crystal	symmetry	system	theory	remark	result
HfZrO4	Pc	S on O's site, on the O site with 2 Hf + 2 Zr neighbours at a mean 2.19 Å, net spin 1 μB at charge +5 and 0 μB at charge +4, in a metastable form at charge +5	hybrid DFT (HSE06)	it has rearranged away from the named sites; one charge is never the lowest (negative U); an unsure charge correction; a lower structure may be missing; such values missed their lab check	emission width at 0 K (electron capture at charge +5) 0.54 eV
GaN	-	fluorine–beryllium complex (F_{N}–Be_{Ga}), net magnetization 1 μB (q = 0), 0 μB (q = -1)	HISS	one charge is never the lowest (negative U); such values missed their lab check	emission width at 0 K (hole capture at charge -1) 0.48 eV